First-principles data

Q: What does PBEsol give for Hf3Ru2Fe (P4/mmm, #123)?
A: The density of states within about 0.2 eV of the Fermi level is 0.322 states/eV per atom, the spin polarisation near the Fermi level is 30.02 %, the shear modulus (Hill average) is 94.45 GPa, the Young's modulus (Hill average) is 245.5 GPa, the elastic constant C11 is 373.2 GPa and the elastic constant C12 is 121.0 GPa.

Task: estimate the HSE06 result for Hf2SnC MAX phase.
Answer: density of states within about 0.2 eV of the Fermi level 0.285 states/eV per atom

Q: What does r2SCAN+rVV10 give for LuNi4Ga (F-43m, #216)?
A: The density of states within about 0.2 eV of the Fermi level is 0.716 states/eV per atom.

Q: What does r2SCAN+SOC give for AgTaNb2W4 (C2/m)?
A: The density of states within about 0.2 eV of the Fermi level is 0.742 states/eV per atom.

Task: estimate the r2SCAN result for La2CoRh2Ni (C2/m, #12) (+1.6% strain applied along the [010] axis).
Answer: density of states within about 0.2 eV of the Fermi level 0.709 states/eV per atom, energy relative to the unstrained cell 1.377 meV/atom and uniaxial stress, positive in tension 1.624 GPa

Q: What does MS-PBEl give for VW (Cmmm, #65) (fixed TaW cell)?
A: The density of states within about 0.2 eV of the Fermi level is 1.174 states/eV per atom and the mean Fermi velocity is 3.980 10⁵ m/s.

Q: What does HSE06 give for SrCaPt3Zn (R3m, #160) (uniaxial strain ∥ [1-100]: +1.5%, transverse dimensions constant)?
A: The density of states within about 0.2 eV of the Fermi level is 0.247 states/eV per atom, the energy relative to the unstrained cell is 2.588 meV/atom and the uniaxial stress, positive in tension is 2.743 GPa.

Task: estimate the HSE12 result for NiB (Cmcm).
Answer: density of states within about 0.2 eV of the Fermi level 0.158 states/eV per atom and mean Fermi velocity 8.586 10⁵ m/s

Q: What does TPSS give for NiCu2Pt (P4/mmm)?
A: The density of states within about 0.2 eV of the Fermi level is 1.208 states/eV per atom and the mean Fermi velocity is 2.787 10⁵ m/s.

Task: estimate the TASK result for Ga2NP (R3m) (+2% uniaxial strain along [1-100], other dimensions held).
Answer: density of states within about 0.2 eV of the Fermi level 0.038 states/eV per atom

Q: What does HSE06 give for MgAg2Al2 (C2/m) (at 3 GPa)?
A: The density of states within about 0.2 eV of the Fermi level is 0.193 states/eV per atom.

Task: estimate the HSE06 result for Ba2IrO4 (I4/mmm, #139) ((110)-plane biaxial strain: -0.5%).
Answer: density of states within about 0.2 eV of the Fermi level 0.392 states/eV per atom, energy relative to the unstrained cell 0.498 meV/atom and mean in-plane stress, positive in tension -1.094 GPa

Q: What does r2SCAN give for YAu3B2 (P6/mmm, #191) (fixed YIr3B2 cell)?
A: The density of states within about 0.2 eV of the Fermi level is 0.456 states/eV per atom, the Drude plasma energy (mean over directions) is 6.000 eV, the Drude plasma energy (in the basal plane) is 5.505 eV, the Drude plasma energy (along c) is 6.883 eV, the resistivity times mean free path, ρλ (mean over directions) is 9.361 10⁻¹⁶ Ω m² and the resistivity times mean free path, ρλ (in the basal plane) is 10.99 10⁻¹⁶ Ω m².

Task: estimate the HSE06 result for TaCrN (P4/nmm, #129) (fixed ZrCrN cell).
Answer: density of states within about 0.2 eV of the Fermi level 0.325 states/eV per atom

Q: What does r2SCAN give for ordered Ti0.5Hf0.5Ga0.5Al0.5 (Pmmm, #47) (fixed TiNbGaAl cell)?
A: The density of states within about 0.2 eV of the Fermi level is 0.594 states/eV per atom and the mean Fermi velocity is 5.173 10⁵ m/s.

Task: estimate the HSE12s result for RuPtGaGe (F-43m, #216).
Answer: density of states within about 0.2 eV of the Fermi level 0.846 states/eV per atom and mean Fermi velocity 3.484 10⁵ m/s